| Compound | Space group | Method | Remark | Formation energy [eV per atom] |
|---|---|---|---|---|
| tetragonal sodium mercury tin selenide Na₂HgSnSe₄ | #82 | N12 | doubtful: it includes the strain energy of another functional's geometry | -0.58 |
| monoclinic indium aluminum telluride InAlTe₂ | #12 | HSE06 | - | -0.42 |
| K4SiGeP4 | I222 | AM05 | - | -0.42 |
| trigonal strontium magnesium zinc germanide SrMgZn₂Ge₂ | #164 | PBEsol | - | -0.35 |
| tetragonal NiZnGa intermetallic | #131 | HSE06 | - | -0.31 |
| tetragonal Cu₂IrHg intermetallic | #123 | HSE06 | - | 0.17 |
| rhombohedral GeBiTe₃ | #148 | SCAN+rVV10 | - | -0.11 |
| orthorhombic magnesium cadmium mercury telluride Mg₂Cd₂HgTe₅ | #44 | r²SCAN | - | -0.68 |
| rhombohedral Sn₂Pb₃S₃Se₂ | #166 | r²SCAN+SOC | - | -0.50 |
| monoclinic GaSbS₂ | #13 | r²SCAN+rVV10 | doubtful: it includes the strain energy of another functional's geometry | -0.50 |
| rhombohedral lithium chloride LiCl₃ | #166 | LDA | - | -1.12 |
| monoclinic Al₂B₂SbAs₃ | #8 | r²SCAN+D4 | doubtful: it includes the strain energy of another functional's geometry | 0.00 |
| trigonal Sn₇Ge₄Si | #156 | PBEsol+D3(BJ) | doubtful: it includes the strain energy of another functional's geometry | 0.09 |
| tetragonal indium gallium arsenide In₅Ga₂As₇ | #119 | HSE06 | - | -0.37 |
| Ti2TaVGe2 | P-4m2 | RPA@r²SCAN | - | -0.54 |
| orthorhombic Fr₂Na₆Te₃Se | #42 | SCAN | doubtful: it includes the strain energy of another functional's geometry | -1.04 |